Computed values

| Compound | Space group | System | Theory | Result |
|---|---|---|---|---|
| MgRb$_{2}$Cl$_{2}$Br$_{2}$ | I4/mmm | (100) facet, 12.5 Å thick layer | r2SCAN+rVV10 | calculated minimum direct energy gap 4.563 eV |
| LaO$_{3}$ | Cmcm | (001) facet, 10.4 Å thick layer | HISS | calculated band gap 0.0 eV |